Computed values

hybrid DFT (HSE06) run on scheelite-type GdAsO4 finished: mh* (harmonic average over directions) = 1.781 m0, maximum local spin moment = 6.949 μB
DFT (r2SCAN) run on triclinic La2TaNbO8 (space group P-1), constrained to the Lu2TaNbO8 lattice (remark: doubtful) finished: mh* (harmonic average over directions) = 1.177 m0